Simulation summary

With HSE06, we obtain for CoV (Pm-3m) (+1% uniaxial strain along [110]) a density of states within about 0.2 eV of the Fermi level of 0.189 states/eV per atom, a spin polarisation near the Fermi level of 48.41 % and a largest spin moment on one atom of 1.728 μB.

Calculations on Co<sub>2</sub>AgCu<sub>3</sub>Al<sub>2</sub> (R3m) with PBEsol yield a density of states within about 0.2 eV of the Fermi level of 0.727 states/eV per atom, a spin polarisation near the Fermi level of -28.92 % and a largest spin moment on one atom of 0.655 μB.

Calculations on Ti<sub>2</sub>Ir<sub>3</sub>Ni<sub>2</sub>Al<sub>3</sub> (P4mm) with PBEsol+DMFT yield a largest lasting moment of a d shell in the paramagnet of 0.209 μB, a largest instantaneous moment of a d shell of 1.597 μB and a mass enhancement of the quasiparticles of 1.179.

Calculations on MnCo<sub>3</sub>Al<sub>2</sub> (P-3m1) with PBEsol yield a lattice constant a of 3.981 Å, a lattice constant c of 9.770 Å, a density of 7.076 g/cm³, a mean distance to the nearest neighbour of 2.430 Å, a shortest distance from Co to its first shell of neighbours of 2.416 Å and a longest distance from Co to its first shell of neighbours of 2.476 Å.

Calculations on Ge4SSeTe2 (C2/m, No. 12) with PET-OMat-S (machine-learned potential) yield a volume of 24.2 Å³ per atom.

With M06-SX, we obtain for InBiV<sub>2</sub>O<sub>8</sub> (I-4) a calculated band gap of 3.29 eV.

With BLYP, we obtain for CrRu2 (C2/m) (+2.4% biaxial strain in the (001) plane) a density of states within about 0.2 eV of the Fermi level of 1.095 states/eV per atom.

Calculations on In<sub>4</sub>MnPd<sub>5</sub> (P4/mmm) with PBEsol (remark: not the ground state) yield a transverse speed of sound in a polycrystal of 1.835 km/s and an elastic Debye temperature of 242.2 K.

Calculations on ZrNb2Si2C5 (P3m1) (P3m1 order with 30% unlike pairs) with HSE06 yield a calculated band gap of 0.00 eV.

Calculations on RuBi<sub>4</sub>Br<sub>2</sub> (I4/m) (+3% biaxial strain in the (110) plane) with HSE06+D3(BJ) (remark: doubtful: the cells may differ in a second way, such as a distortion that only some of them made, so their differences needn't come from the stated change) yield a calculated smallest direct gap of 1.202 eV.

Calculations on LaPtGaO<sub>6</sub> (P312) with optB88-vdW yield a formation energy of -1.82 eV per atom.

Calculations on TiMnRhGe (F-43m) with HSE06 yield a calculated band gap of 1.03 eV.